Calculated properties

Crystal & Space group & Case & Theory & Result \\
\hline
CMo₃N₃Ti & P3m1, no. 156 & neutral Mo-site vacancy (V(Mo)) (site 2 of 3), simulation box of 32 atoms & PBEsol & N(E) within ~0.4 eV of E_F 0.419 states/eV per atom \\
Ga₄NP₃ & P4̄3m, no. 215 & - & PBE & N(E) within ~0.4 eV of E_F 0.041 states/eV per atom; mixing energy relative to GaN and GaP in the F4̄3m structure 149.9 meV per atom \\
Ga₂NP & P3m1, no. 156 & S-for-P substitution (S(P)), substituted fraction x = 1/9 & LDA & N(E) within ~0.4 eV of E_F 0.062 states/eV per atom \\
BaAl2P2 & P63/mmc & - & LDA & N(E) within ~0.4 eV of E_F 0.120 states/eV per atom \\
AlFe₂LaO₆ & R32, no. 155 & - & WC & N(E) within ~0.4 eV of E_F 0.449 states/eV per atom; spin polarization around the Fermi energy -64.88 %; maximum local spin moment 2.591 μB \\
1H-AlCaSi & - & Ge-for-Si substitution (Ge(Si)), substituted fraction x = 1/8 & r²SCAN & N(E) within ~0.4 eV of E_F 0.324 states/eV per atom \\
FeB-type titanium monosilicide & Pnma, no. 62 & Bi-for-Si substitution (Bi(Si)), dopant: Bi, 25% & PBEsol & N(E) within ~0.4 eV of E_F 0.526 states/eV per atom \\
orthorhombic CuO₂Sr & - & P-for-O substitution (P(O)) (3-fold site), dopant: P, 12.5% & LDA & N(E) within ~0.4 eV of E_F 0.253 states/eV per atom \\